DFT results

We ran r2SCAN+rVV10 on the etch step (*Si)SiF3 + HF(g) + NH3(g) → *SiH + NH3(g) + SiF4(g) (HF breaking the last Si-Si back bond, with NH3 as the proton's relay; once the site has reacted with 2 HF) on Si(111) with one H bonded to every outermost Si atom (A = 1.15 nm² per surface cell) (remark: not checked against measurements) and found that its total binding energy of the two co-adsorbed molecules before reaction (negative if bound) is -0.95 eV, its ΔEr from isolated reactants to desorbed products is -1.73 eV, its reaction energy from the separated reactants to the adsorbed products, before desorption is -2.16 eV and its total desorption energy of both gaseous products is 0.43 eV.

When the etch step (*Ge)(*GeH)(*Si)Si(OH) + HF(g) + H2O(g) → (*GeH)(*Si)SiF(OH) + *GeH + H2O(g) (HF breaking the Si-Ge back bond, with H2O as the proton's relay) on Si0.5Ge0.5(100), with OH on each dimer's Si and H on its Ge, on alternate sides of the row (at the Si that starts bonded to O at 1.66, Si at 2.36, Ge at 2.39 and Ge at 2.47 Å, whose 2.39 Å bond breaks, 1.22 nm² cell) is calculated with HSE06-D3(BJ)//r2SCAN+rVV10 (remark: not checked against measurements; one random arrangement of the alloy), the total binding energy of the two coadsorbed reactants relative to the free molecules and surface (negative if bound) is -1.20 eV, the relative energy of the separated products (separated reactants = 0) is -0.55 eV, the reaction energy from separated reactants to adsorbed products is -0.99 eV and the E_des of the gaseous product is 0.44 eV.

When the reaction N-Hf(NMe2)3* + NH3 + NH3 → N-Hf(NH2)(NMe2)2* + HNMe2 + NH3 (co-reactant's ligand exchange; following N-H* + Hf(NMe2)4 → N-Hf(NMe2)3* + HNMe2; the grafted Hf is bonded to one NH and one NH2 of the surface) on β-Si3N4(0001) bearing 6.0 NH2 groups and 6.0 NH groups per nm² (lateral cell area of 1.50 nm²) is calculated with rev-vdW-DF2//r2SCAN+rVV10 (remark: not checked against measurements), the adsorption energy of both molecules together, before reaction, negative if bound is -1.01 eV, the reaction energy after desorption of the gaseous product, relative to the separated reactants is 0.11 eV, the reaction energy at the most stable site found, from separated reactants to separated products is -0.05 eV, the reaction energy from separated reactants to adsorbed products, before desorption is -0.41 eV and the total desorption energy of the two gaseous products is 0.52 eV.

We ran r2SCAN+rVV10 on the etch step (*NH)SiF3 + HF(g) + H2O(g) → *NH2 + H2O(g) + SiF4(g) (HF breaking the last Si-N back bond, with H2O as the proton's relay) on α-cristobalite SiO2(101) slab terminated by 4.9 single Si–OH groups per nm² of surface (1.63 nm² slab model) (remark: not checked against measurements) and found that its total binding energy of the two coadsorbed reactants relative to the free molecules and surface (negative if bound) is -1.35 eV, its relative energy of the separated products (separated reactants = 0) is -0.66 eV, its reaction energy from separated reactants to adsorbed products is -1.48 eV and its total desorption energy of the two gaseous products is 0.82 eV.

When the etch step (*C)3Si(OH) + HF(g) + H2O(g) → (*C)3SiF + H2O(g) + H2O(g) (HF replacing OH, with H2O as the proton's relay) on 4H-SiC(0001), with one OH on each top Si atom (0.98 nm² cell) is calculated with RPBE//r2SCAN+rVV10 (remark: not checked against measurements; on the hexagonally stacked one of this polytype's two terraces), the total binding energy of the two coadsorbed reactants relative to the free molecules and surface (negative if bound) is -0.38 eV, the relative energy of the separated products (separated reactants = 0) is -0.29 eV, the reaction energy from separated reactants to adsorbed products is -0.64 eV and the total desorption energy of the two gaseous products is 0.35 eV.

We ran r2SCAN+rVV10 on the etch step *Al + *NH2 + HF(g) + HF(g) → *Al-F + HF(g) + NH3(g) (HF turning NH2 into NH3, with a second HF as the proton's relay) on AlN(0001) surface with three quarters of its outermost Al atoms capped by NH2 and the remainder by NH3 (1.00 nm² slab model) (remark: not checked against measurements; the polar slab has an unscreened field) and found that its total binding energy of the two coadsorbed reactants relative to the free molecules and surface (negative if bound) is -0.61 eV, its relative energy of the separated products (separated reactants = 0) is -1.71 eV and its reaction energy from separated reactants to adsorbed products is -0.71 eV.

When the etch step (*Ge)2(*GeH)Ge(OH) + HF(g) + H2O(g) → (*Ge)2(*GeH)GeF + H2O(g) + H2O(g) (HF replacing OH, with H2O as the proton's relay) on Ge(100)-(2×1), with one OH and one H on each dimer, and every OH on the same side of the row (at a site where one Ge atom starts bonded to O at 1.80, Ge at 2.44, Ge at 2.45, Ge at 2.51 Å, 1.28 nm² cell) is calculated with ωB97M-V//r2SCAN+rVV10 (remark: not checked against measurements), the total binding energy of the two co-adsorbed molecules before reaction (negative if bound) is -1.32 eV, the ΔEr from isolated reactants to desorbed products is -0.26 eV, the reaction energy from the separated reactants to the adsorbed products, before desorption is -1.18 eV and the total desorption energy of both gaseous products is 0.91 eV.